Simulation summary

crystal & theory & remark & result \\
\hline
MoTeSe/PtSe$_{2}$ bilayer & r²SCAN+rVV10 with HSE06 band edges & - & conduction band discontinuity ΔE$_{c}$ (positive if higher in MoTeSe) -0.0860 eV \\
ZrS3 on SiH & r²SCAN+rVV10 with HSE06 band edges & - & conduction band discontinuity ΔE$_{c}$ (positive if higher in ZrS$_{3}$) -1.99 eV \\
Bi2Se3 on SiH & r²SCAN+rVV10 with HSE06 band edges & - & conduction band discontinuity ΔE$_{c}$ (positive if higher in Bi$_{2}$Se$_{3}$) -2.76 eV \\
MoSe$_{2}$/Mo$_{x}$W$_{1-x}$Te$_{2}$ (x = 0.25) bilayer & r²SCAN+rVV10 with HSE06 band edges & - & conduction band discontinuity ΔE$_{c}$ (positive if higher in MoSe$_{2}$) -0.153 eV \\
HfSSe/PdS$_{2}$ bilayer & r²SCAN+rVV10 with HSE06 band edges & - & conduction band discontinuity ΔE$_{c}$ (positive if higher in HfSSe) -0.771 eV \\
MoS2 on MoO3 & r²SCAN+rVV10 with HSE06 band edges & unreliable, as it has next to no gap & conduction band discontinuity ΔE$_{c}$ (positive if higher in MoS$_{2}$) 1.50 eV \\
PtO$_{2}$/MgAl$_{2}$S$_{4}$ bilayer & r²SCAN+rVV10 with HSE06 band edges & - & conduction band discontinuity ΔE$_{c}$ (positive if higher in PtO$_{2}$) -1.83 eV \\
In2Se3-oct/GeS bilayer & r²SCAN+rVV10 with HSE06 band edges & unreliable, as it has next to no gap & conduction band discontinuity ΔE$_{c}$ (positive if higher in In$_{2}$Se$_{3}$-oct) -2.02 eV \\